Crystal & System & Theory & Remark & Shortest bond length N-Si [Å] & Longest bond length N-Si [Å] & Bond length N-W (to the adsorbate) [Å] \\
\hline
pristine (0001) facet of β-phase Si$_3$N$_4$ & surface N atom (bonded to 2 Si, and to W of the adsorbate; 0.3 Å below the adsorbate-free surface's top heavy atom; one of 2 alike) beside the adsorbed product of the step WF5* → WF4* + F* (earlier: WF6 dissociates at its bond to F), coverage 0.67 × 10¹⁴ cm⁻² & r²SCAN+rVV10 & the surface is metastable, as it has a lower form; the product may have lower forms & 1.77 & 1.82 & 2.00 \\